Simulation summary

crystal	space group	theory	number of 3p electrons per chlorine atom in filled states	occupied Cl 3p band center relative to the valence band maximum [eV]
CsRb$_2$Mn$_3$Cl$_9$	R$\bar{3}$m	r2SCAN+U+rVV10	5.7	-2.28